DFT results

h-BN-like AlN with 12.5% Zr and 4.17% compensating vacancies on the cation sublattice, constrained to be planar, σ = 0, single SQS configuration, Al40Zr6N48 by r2SCAN+rVV10 → mean Bader charge of Al 2.52 e, mean Bader charge of Zr 2.32 e, mean Bader charge of N -2.39 e
AlN in the NaCl (B1) structure containing 25% zinc and 8.33% tungsten on the metal sites, σ = 0, single SQS configuration, Al32Zn12W4N48 by r2SCAN+rVV10 → mean Bader charge of Al 2.54 e, mean Bader charge of Zn 1.21 e, mean Bader charge of W 2.64 e, mean Bader charge of N -2.21 e
polar orthorhombic (Pca21) HfO2 with Al on 12.5% of the cation sites and compensating vacancies on 3.12% of the O sites, with the dopants filling adjacent cation planes in turn, normal to the polar phase's a axis, stress-free, Hf28Al4O62 cell by r2SCAN+rVV10 → mean Bader charge of Al 2.59 e, mean Bader charge of Hf 2.73 e, mean Bader charge of O -1.40 e
rock-salt Al0.75Sc0.25N doped with 8.33 at.% Y (cation basis), σ = 0, single SQS configuration, Al32Sc12Y4N48 by r2SCAN+rVV10 → mean Bader charge of Al 2.52 e, mean Bader charge of Sc 1.89 e, mean Bader charge of Y 1.96 e, mean Bader charge of N -2.31 e
layered hexagonal (held flat) Al0.75Sc0.25N with Hf on 12.5% of the cation sites and compensating vacancies on 4.17% of the cation sites, stress-free, one quasi-random Al28Sc12Hf6N48 cell by r2SCAN+rVV10 → mean Bader charge of Al 2.51 e, mean Bader charge of Hf 2.35 e, mean Bader charge of Sc 1.89 e, mean Bader charge of N -2.23 e
In-substituted Al0.75Sc0.25N in the zinc blende structure, with an In cation site fraction of 16.7%, σ = 0, single SQS configuration, Al28Sc12In8N48 by r2SCAN+rVV10 → mean Bader charge of Al 2.48 e, mean Bader charge of Sc 1.87 e, mean Bader charge of In 1.49 e, mean Bader charge of N -2.16 e
rock-salt Al0.67Sc0.33N doped with 4.17 at.% Y (cation basis), σ = 0, single SQS configuration, Al30Sc16Y2N48 by r2SCAN+rVV10 → mean Bader charge of Al 2.52 e, mean Bader charge of Sc 1.89 e, mean Bader charge of Y 1.96 e, mean Bader charge of N -2.29 e
rock salt Al0.75Sc0.25N with La on 4.17% of the cation sites, stress-free, one quasi-random Al34Sc12La2N48 cell by r2SCAN+rVV10 → mean Bader charge of Al 2.52 e, mean Bader charge of Sc 1.89 e, mean Bader charge of La 1.75 e, mean Bader charge of N -2.33 e